- Cu2Al [Cmcm]: r2SCAN nearest-neighbour bond length d(Cu–Al) 2.52 Å
- Zr4C2BiSb [P-6m2]: r2SCAN nearest-neighbour bond length d(Zr–C) 2.33 Å, nearest-neighbour bond length d(Zr–Sb) 3.01 Å, nearest-neighbour bond length d(Zr–Bi) 3.14 Å
- FrCa2Ta3O10 [P4/mmm]: r2SCAN nearest-neighbour bond length d(Ta–O) 1.78 Å, nearest-neighbour bond length d(Ca–O) 2.49 Å, nearest-neighbour bond length d(Fr–O) 3.25 Å
- La2FeGa10 [I4/mmm]: r2SCAN NN Ga–Ga separation 2.44 Å, nearest-neighbour bond length d(Fe–Ga) 2.54 Å, nearest-neighbour bond length d(La–Ga) 3.26 Å